MoTiTe4 (space group P-6m2) by rev-vdW-DF2 -> density of states within about 0.4 eV of the Fermi energy 0.425 states/eV per atom
GePtS2Se2 (space group P2/m), 2D sheet, 1 layer by rVV10 -> cleavage energy 0.4 J m⁻²
Si5C4Ge (space group Cm), neutral Si vacancy (next to 3 C), 30-atom cell by PBE -> average outward relaxation of the first-neighbor shell around the defect 0.042 Å, max. displacement of host atoms 1.929 Å
HgBa2CuO4 (space group P4/mmm), Bi substituting for Hg, 1 in 4 by r²SCAN -> density of states within about 0.4 eV of the Fermi energy 0.158 states/eV per atom
hafnia, (001) thin film, about 8 Å thick by RPBE -> E_vac − E_CBM 1.9 eV
zinc-blende indium(III) phosphide, (110) surface, 16.9 Å film by HSE06@PBE -> calculated smallest valence-to-conduction band gap at the same k-point 1.499 eV [experiment: bulk InP (zincblende, F-43m): band gap 1.34 eV (298 K, direct)]
SnGe2SeTe2 (space group P3m1), (11-20) surface, 8.5 Å film by PET-MAD-S 1.6 (machine-learned potential) -> surface energy σ 0.3 J m⁻²
Os2ThSi2 (space group I4/mmm) by r2SCAN+SOC -> density of states within about 0.2 eV of the Fermi energy 0.474 states/eV per atom
Hg3Sb2S2Cl8 (space group C2/m) by rVV10 -> B0 28 GPa
MoSnS4 (space group P-6m2), neutral vacancy on the sulfur sublattice (V_{S}) (next to 3 Mo), 24-atom cell, from the pure elements by MACE-MPA-0 (machine-learned potential) (remark: doubtful: it includes the strain energy of another functional's geometry) -> formation enthalpy 2.8 eV
AlGa2As3 (space group Imm2), (100) surface, 6.1 Å film by PBE -> surface energy σ 0.7 J m⁻²
ordered Ge0.375Si0.625 (space group Cm) by SevenNet-l3i5 (machine-learned potential) -> formation energy from the elements 0.0 eV per atom